{"formula": "TiW", "sg": "I4/mmm", "xc": "PBEsol", "DOS within ~0.4 eV of EF [states/eV per atom]": 1.325}
{"formula": "Mg6La2Si3", "sg": "P31m", "xc": "HSE12", "DOS within ~0.4 eV of EF [states/eV per atom]": 0.130}